Calculated properties

According to PBEsol, tetragonal BMo₂ (at the r2SCAN equilibrium geometry) (remark: the lattice has imaginary phonons at 295 K in one or more functionals) has a ⟨vF⟩ of 5.07 ×10⁵ m/s.

At the PBE0-D3(BJ)//ωB97X-D3(BJ) level, the loss of Cl⁻ from IrHCl₂ on gas-phase electron attachment to leave neutral IrHCl (remark: not checked against measurements) shows a thermochemical reaction threshold ΔE(0 K) of 0.34 eV.